phosphorus(III) oxide(001) surface (P21, #4) by r2SCAN+rVV10 -> ionization potential (IP) 5.95 eV
Ba2TaGaAs4 (I-4), (100) surface by r2SCAN -> ionization potential (IP) 4.87 eV
O9Sc5Sr2(111) surface (C2/m, #12) by r2SCAN -> ionization potential (IP) 2.92 eV
Ca4Fe14O25(0001) surface (R32, #155) by r2SCAN+U -> ionization potential (IP) 5.36 eV